First-principles data

(111) ordered Ba0.5Ca0.5Sn3 surface [No. 123]; DFT-r2SCAN (remark: perhaps lowered by a distortion); specific surface energy 0.40 J/m²
(10-1) C5Ta2Ti4 surface [No. 12]; DFT-r2SCAN; specific surface energy 2.13 J/m²
(100) AgLi2Sb surface [No. 216]; r2SCAN+rVV10; specific surface energy 0.84 J/m²
HfTaNi [P4/mbm], (210) surface, no spin; DFT-r2SCAN; specific surface energy 2.49 J/m²
(100) Ag2AuPSe4 surface [No. 31]; DFT-r2SCAN (remark: perhaps lowered by a distortion); specific surface energy 0.19 J/m²
(0001) ordered SiAs0.5P0.5 surface [No. 160]; r2SCAN+rVV10; specific surface energy 0.14 J/m²
NiCu3Be4 [I4/mmm], (001) surface, no spin; DFT-r2SCAN; specific surface energy 1.93 J/m²
(321) Al5As2Ga5Sb8 surface [No. 3]; DFT-r2SCAN; specific surface energy 0.63 J/m²